Task: estimate the r²SCAN result for hexagonal CaRh₂Zn₃ [P6/mmm].
Answer: K_0 110 GPa

Task: estimate the r²SCAN result for hexagonal Ti₃Co₂In₃ [P6̄2m].
Answer: CIE L* 79, redness (a*) 1, CIE b* 3 and CIELAB chroma C* 3